[rev-vdW-DF2] orthorhombic IrAl2 [Immm, orthorhombic]: ΔEf = -0.76 eV atom⁻¹
[DFT (LDA)] trigonal RbPbTlBr6 [P312, trigonal] (remark: doubtful: it includes the strain energy of another functional's geometry): ΔEf = -1.15 eV atom⁻¹
[DFT-r2SCAN] Hg4ZnSe5 [R3m]: ΔEf = -0.35 eV atom⁻¹
[DFT-HSE06] rhombohedral Ti2VMoC4 [R3m, rhombohedral]: ΔEf = -0.64 eV atom⁻¹
[DFT-PBEsol] cubic TiNi4Pt [F-43m, cubic]: ΔEf = -0.42 eV atom⁻¹
[PET-OMat-S (machine-learned potential)] trigonal ordered LaPtSb0.5P0.5 [P3m1, trigonal]: ΔEf = -1.24 eV atom⁻¹
[N12] monoclinic PbO2 [C2/m, monoclinic]: ΔEf = -0.78 eV atom⁻¹; vs experiment: PbO2 (plattnerite, P42/mnm): formation enthalpy = -277.4 kJ/mol (298.15 K)
[DFT-PBEsol] BaGd2O3 [P-3m1] (remark: not the ground state): ΔEf = -2.87 eV atom⁻¹
[DFT-r2SCAN] SrAgZn [P4/nmm]: ΔEf = -0.22 eV atom⁻¹
[vdW-DF3-opt1] AlClI2 [P1]: ΔEf = -1.22 eV atom⁻¹
[DFT-r2SCAN] orthorhombic CoCuCrS4 [P222, orthorhombic] (remark: doubtful: it includes the strain energy of another functional's geometry): ΔEf = -0.51 eV atom⁻¹
[DFT-r2SCAN] K2ThSnSe3S [Pm]: ΔEf = -1.53 eV atom⁻¹